Computed values

C15 W$_2$Hf, [111] axis strained uniaxially by -1%
functional: DFT (PBE)
density of electronic states g(E) within roughly 0.2 eV on either side of the Fermi level: 0.433 states/eV per atom
strain energy: 1.557 meV per atom
σ$_{uniaxial}$ (tensile > 0): -2.715 GPa

AlB2-type NbB2 [P6/mmm]
functional: DFT (r2SCAN)
density of electronic states g(E) within roughly 0.2 eV on either side of the Fermi level: 0.327 states/eV per atom
average Fermi velocity: 8.532 10⁵ m/s
modulus of rigidity (Hill average): 212.2 GPa
Hill-averaged Young's modulus: 513.8 GPa
C11: 610.4 GPa
C12: 120.3 GPa
experiment: Young's modulus = 630 GPa

fcc aluminum
functional: RPBE
density of electronic states g(E) within roughly 0.2 eV on either side of the Fermi level: 0.382 states/eV per atom
average Fermi velocity: 14.81 10⁵ m/s

AuTa [P4/mmm], on the lattice of AuCu
functional: DFT (PBE)
density of electronic states g(E) within roughly 0.2 eV on either side of the Fermi level: 0.628 states/eV per atom
average Fermi velocity: 6.442 10⁵ m/s